{"compound": "alpha-Ga2O3", "space_group": "R-3c", "system": "B on Ga's site, charge +4, B relaxed off the site, no free-carrier scattering, 1e20 defects/cm³, 300 K, relaxation-time approximation", "method": "r2SCAN + T-matrix and Boltzmann transport", "remark": "this method missed its lab check on dopants that give free carriers; the defect's scattering is probably a little low; rough, as an atom is too loosely held to be harmonic", "frequency below which phonons carry 50% of the heat [THz]": 3.0, "phonon mean free path Λ corresponding to a normalized cumulative thermal conductivity of 50% [nm]": 19}